Simulation summary

When wurtzite AlN co-doped with Mg (25% of cation sites) and Ta (12.5% of cation sites) ((0001) epitaxial film, +1% biaxial strain, alloy modeled by one Al$_{30}$Mg$_{12}$Ta$_6$N$_{48}$ SQS) is calculated with r2SCAN (remark: not checked against measurements), the longitudinal bulk acoustic wave velocity along the c axis, open circuit is 7.72 km/s.
When wz-AlN with a cation-site B concentration of 4.17% ((0001) epitaxial film, +3% biaxial strain, alloy modeled by one Al$_{46}$B$_2$N$_{48}$ SQS) is calculated with r²SCAN+rVV10 (remark: not checked against measurements), the longitudinal bulk acoustic wave velocity along the c axis, open circuit is 10.56 km/s.
When wurtzite AlN co-doped with Zn (16.7% of cation sites) and Hf (16.7% of cation sites) ((0001) epitaxial film, +2% biaxial strain, alloy modeled by one Al$_{32}$Zn$_8$Hf$_8$N$_{48}$ SQS) is calculated with PBEsol (remark: not checked against measurements), the longitudinal bulk acoustic wave velocity along the c axis, open circuit is 7.04 km/s.
We ran HSE06 on wurtzite GaN with Ca on 16.7% of the cation sites and Ti on 16.7% of the cation sites (stress-free, one quasi-random Ga32Ca8Ti8N48 cell) (remark: not checked against measurements) and found that its longitudinal bulk acoustic wave velocity along the c axis, open circuit is 7.08 km/s.
When wz-AlN with a cation-site Ga concentration of 8.33% (fully relaxed, single Al$_{44}$Ga$_4$N$_{48}$ SQS) is calculated with HSE06, the longitudinal bulk acoustic wave velocity along the c axis, open circuit is 10.79 km/s.
We ran r2SCAN on wz-AlN with a cation-site In concentration of 8.33% (fully relaxed, single Al$_{44}$In$_4$N$_{48}$ SQS) and found that its longitudinal bulk acoustic wave velocity along the c axis, open circuit is 10.29 km/s.
When wurtzite GaN with Lu on 16.7% of the cation sites ((0001) film at -2% biaxial strain, one quasi-random Ga40Lu8N48 cell) is calculated with LDA (remark: not checked against measurements), the longitudinal bulk acoustic wave velocity along the c axis, open circuit is 6.90 km/s.
We ran r²SCAN+rVV10 on wz-Al$_{0.67}$Sc$_{0.33}$N with Ge and compensating vacancies on 12.5% and 4.17% of the cation lattice sites, respectively (fully relaxed, single Al$_{24}$Sc$_{16}$Ge$_6$N$_{48}$ SQS) and found that its longitudinal bulk acoustic wave velocity along the c axis, open circuit is 8.30 km/s.
We ran r²SCAN+rVV10 on wz-AlN with a cation-site Sc concentration of 27.1% ((0001) epitaxial film, 0% biaxial strain, alloy modeled by one Al$_{35}$Sc$_{13}$N$_{48}$ SQS) (remark: not checked against measurements) and found that its longitudinal bulk acoustic wave velocity along the c axis, open circuit is 9.26 km/s.
When wurtzite AlN co-doped with Mg (8.33% of cation sites) and Zr (8.33% of cation sites) ((0001) epitaxial film, +2% biaxial strain, alloy modeled by one Al$_{40}$Mg$_4$Zr$_4$N$_{48}$ SQS) is calculated with r²SCAN+rVV10 (remark: not checked against measurements), the longitudinal bulk acoustic wave velocity along the c axis, open circuit is 9.41 km/s.
We ran LDA on wz-AlN with a cation-site La concentration of 16.7% ((0001) epitaxial film, -1% biaxial strain, alloy modeled by one Al$_{40}$La$_8$N$_{48}$ SQS) (remark: not checked against measurements) and found that its longitudinal bulk acoustic wave velocity along the c axis, open circuit is 8.69 km/s.
When wurtzite GaN co-doped with Ca (4.17% of cation sites) and Zr (4.17% of cation sites) (fully relaxed, single Ga$_{44}$Ca$_2$Zr$_2$N$_{48}$ SQS) is calculated with r²SCAN+rVV10 (remark: not checked against measurements), the longitudinal bulk acoustic wave velocity along the c axis, open circuit is 7.69 km/s.